Simulation summary

We ran PBEsol on Al2LaPtGa (I4mm, No. 107) and found that its elastic stiffness constant C33 is 167.7 GPa, its elastic stiffness constant C44 is 49.54 GPa, its Drude ħω_p (rms average over x, y and z) is 4.195 eV, its free-carrier plasma energy in the ab plane is 4.542 eV, its free-carrier plasma energy in the c direction is 3.394 eV and its directionally averaged resistivity–mean free path product is 15.31 10⁻¹⁶ Ω m². When TiZrBi (I4/mmm, No. 139) is calculated with PBEsol, the elastic stiffness constant C33 is 196.7 GPa, the elastic stiffness constant C44 is 7.08 GPa and the polycrystalline Poisson's ratio ν (Hill average) is 0.410. We ran PBEsol on NbCo3Al2 (P4/mmm, No. 123) and found that its elastic stiffness constant C33 is 325.3 GPa, its elastic stiffness constant C44 is 136.4 GPa, its polycrystalline Poisson's ratio ν (Hill average) is 0.267, its longitudinal sound velocity v_l (polycrystalline) is 6.928 km s⁻¹, its aggregate shear-wave velocity V_S is 3.904 km s⁻¹ and its Θ_D (elastic) is 564.1 K. When TiNi4 (I4/m, No. 87) is calculated with HSE06, the elastic stiffness constant C33 is 250.2 GPa, the elastic stiffness constant C44 is 100.5 GPa, the polycrystalline Poisson's ratio ν (Hill average) is 0.362, the longitudinal sound velocity v_l (polycrystalline) is 5.877 km s⁻¹, the aggregate shear-wave velocity V_S is 2.736 km s⁻¹ and the Θ_D (elastic) is 409.1 K. When Ta2Pt (I4/mcm) is calculated with PBEsol, the elastic stiffness constant C33 is 517.4 GPa, the elastic stiffness constant C44 is 114.3 GPa, the Drude ħω_p (rms average over x, y and z) is 3.594 eV, the free-carrier plasma energy in the ab plane is 3.426 eV, the free-carrier plasma energy in the c direction is 3.909 eV and the directionally averaged resistivity–mean free path product is 14.92 10⁻¹⁶ Ω m². We ran HSE06 on La2ZrN3 (P-3m1, No. 164) and found that its elastic stiffness constant C33 is 334.1 GPa, its elastic stiffness constant C44 is 109.2 GPa, its polycrystalline Poisson's ratio ν (Hill average) is 0.257, its longitudinal sound velocity v_l (polycrystalline) is 6.458 km s⁻¹, its aggregate shear-wave velocity V_S is 3.691 km s⁻¹ and its Θ_D (elastic) is 488.2 K. We ran PBEsol on PdPbF6 (R-3m, No. 166) and found that its elastic stiffness constant C33 is 144.9 GPa, its elastic stiffness constant C44 is 24.87 GPa, its polycrystalline Poisson's ratio ν (Hill average) is 0.378, its longitudinal sound velocity v_l (polycrystalline) is 3.553 km s⁻¹, its aggregate shear-wave velocity V_S is 1.574 km s⁻¹ and its Θ_D (elastic) is 223.0 K. When Mg2YNi2 (I4/mmm, No. 139) is calculated with PBEsol, the elastic stiffness constant C33 is 129.6 GPa, the elastic stiffness constant C44 is 16.14 GPa, the polycrystalline Poisson's ratio ν (Hill average) is 0.367, the longitudinal sound velocity v_l (polycrystalline) is 4.776 km s⁻¹, the aggregate shear-wave velocity V_S is 2.186 km s⁻¹ and the Θ_D (elastic) is 280.6 K. When SrIn2H2 (P-3m1, No. 164) is calculated with HSEsol, the elastic stiffness constant C33 is 51.05 GPa, the elastic stiffness constant C44 is 30.49 GPa, the polycrystalline Poisson's ratio ν (Hill average) is 0.195, the longitudinal sound velocity v_l (polycrystalline) is 3.868 km s⁻¹, the aggregate shear-wave velocity V_S is 2.382 km s⁻¹ and the Θ_D (elastic) is 293.8 K. We ran rVV10 on ordered TaMoS3.5Se0.5 (P3m1, No. 156) and found that its elastic stiffness constant C33 is 57.24 GPa, its elastic stiffness constant C44 is 8.92 GPa and its polycrystalline Poisson's ratio ν (Hill average) is 0.278. When Zr3STe5 (P3m1, No. 156) is calculated with rVV10, the elastic stiffness constant C33 is 40.76 GPa, the elastic stiffness constant C44 is 12.75 GPa and the polycrystalline Poisson's ratio ν (Hill average) is 0.247. We ran HISS on MgRh2NiC (P4/mmm, No. 123) and found that its elastic stiffness constant C33 is 352.0 GPa, its elastic stiffness constant C44 is 84.14 GPa, its polycrystalline Poisson's ratio ν (Hill average) is 0.295, its longitudinal sound velocity v_l (polycrystalline) is 6.654 km s⁻¹, its aggregate shear-wave velocity V_S is 3.591 km s⁻¹ and its Θ_D (elastic) is 521.0 K. We ran PBEsol on YFe2Ga2C (P4/mmm, No. 123) and found that its elastic stiffness constant C33 is 253.6 GPa, its elastic stiffness constant C44 is 106.6 GPa, its polycrystalline Poisson's ratio ν (Hill average) is 0.223, its longitudinal sound velocity v_l (polycrystalline) is 6.633 km s⁻¹, its aggregate shear-wave velocity V_S is 3.962 km s⁻¹ and its Θ_D (elastic) is 552.5 K. We ran rVV10 on TiPtSSe3 (P3m1) and found that its elastic stiffness constant C33 is 38.45 GPa, its elastic stiffness constant C44 is 14.72 GPa and its polycrystalline Poisson's ratio ν (Hill average) is 0.267. We ran PBEsol on Zr4CdSiC2 (P-6m2) and found that its elastic stiffness constant C33 is 226.9 GPa, its elastic stiffness constant C44 is 50.46 GPa, its polycrystalline Poisson's ratio ν (Hill average) is 0.291, its longitudinal sound velocity v_l (polycrystalline) is 5.790 km s⁻¹, its aggregate shear-wave velocity V_S is 3.144 km s⁻¹ and its Θ_D (elastic) is 407.6 K. When CaNi2Ga (P6_3/mmc, No. 194) is calculated with PBEsol, the elastic stiffness constant C33 is 92.60 GPa, the elastic stiffness constant C44 is 17.70 GPa, the polycrystalline Poisson's ratio ν (Hill average) is 0.299, the longitudinal sound velocity v_l (polycrystalline) is 4.620 km s⁻¹, the aggregate shear-wave velocity V_S is 2.473 km s⁻¹ and the Θ_D (elastic) is 317.3 K.